Computed values

Sn4SiGe5 (space group R3m) | GFN1-xTB (tight binding) | ΔH_mix relative to Sn₂Si₃ (R3m) and Sn₂Ge₃ (R3m): -48.97 meV/atom